With B3LYP, we obtain for double perovskite lanthanum magnesium titanate (using the r²SCAN-relaxed structure) a calculated minimum direct band gap of 5.21 eV.